DFT results

HSE run on an O vacancy near the interface of orthorhombic Hf0.5Zr0.5O2(100) on amorphous Al2O3, 2.1 Å into the orthorhombic Hf0.5Zr0.5O2 from interface 1, at a site bonded to 2 Hf + 1 Zr (remark: one site in one model; this method missed its lab check) finished: isotropic 91Zr hyperfine parameter at the most spin-polarized atom in charge state -1 = 16.0 MHz